{"compound": "Tl2CO (11-20)", "space_group": "P3m1", "system": "7.7 Å film", "method": "DFT (PBE)", "CBM depth below vacuum [eV]": 4.99}
{"compound": "ZrCuSi2", "space_group": "P4/nmm", "system": "(100) surface, 3.7 Å film", "method": "DFT (r2SCAN)", "DOS within ~0.2 eV of EF [states/eV per atom]": 0.623}
{"compound": "TiNbCo4", "space_group": "F-43m", "method": "DFT (PBE)", "a-axis length [angstrom]": 6.678}
{"compound": "SiGe", "space_group": "P1", "system": "neutral vacancy on the germanium sublattice (site 1 of 4), 32-atom cell", "method": "DFT (PBEsol)", "average outward relaxation of the first-neighbor shell around the defect [angstrom]": -0.303, "maximum host-atom displacement [angstrom]": 0.339}
{"compound": "MoReS4", "space_group": "Cm", "system": "sheet, 2 layers", "method": "rev-vdW-DF2", "vacuum work function [eV]": 4.64}
{"compound": "tetragonal hafnium dioxide (100)", "system": "7.1 Å film", "method": "PBE+rVV10L", "valence band maximum below the vacuum level [eV]": 5.70}
{"compound": "Sn4As3 (10-11)", "space_group": "R-3m", "system": "7.0 Å film", "method": "DFT (PBE)", "surface energy [J m⁻²]": 0.45}
{"compound": "WMoSi4 (100)", "space_group": "C2/m", "system": "8.1 Å film", "method": "DFT (PBEsol)", "remark": "doubtful: it includes the strain energy of another functional's geometry", "surface energy [J m⁻²]": 2.66}